DFT results

1. monoclinic hafnium dioxide (space group P2₁/c), Ag substitutional on Hf (Ag(Hf)), charge 0, spin 1/2, about C1 symmetry, nucleus: Hf with 7 O at 2.04 to 2.26 Å, 2.1 Å from the atom with the most spin: HSE06 spin density integrated over the atom's Voronoi cell -0.007 electrons, s-projected spin magnetization within the atom's PAW sphere -0.001 electrons, local p-channel spin population (PAW-sphere projection) -0.001 electrons, Nd↑ − Nd↓ in the atom's PAW sphere -0.009 electrons
2. wurtzite aluminium nitride (space group P6₃mc), Zr–Zr defect pair (Zr(Al)–Zr(Al)), charge +1, spin 1/2, about Cs symmetry, nucleus: Zr with 4 N at 2.04 to 2.09 Å, part of the defect and with the most spin, mean of 2 alike: r2SCAN on HSE06 geometries spin density integrated over the atom's Voronoi cell 0.293 electrons